DFT results

rhombohedral PZT 50/50 (Pb2ZrTiO6) in R3m, No. 160, strontium-for-zirconium substitution (Sr_Zr) by r²SCAN (remark: this charge state isn't settled) -> nearest-neighbour distance dNN of Sr (neighbour: O), charge +2 2.27 Å, off-center displacement of Sr (charge state +2) 0.33 Å, nearest-neighbour distance dNN of Sr (neighbour: O), charge -2 2.29 Å, off-center displacement of Sr (charge state -2) 0.06 Å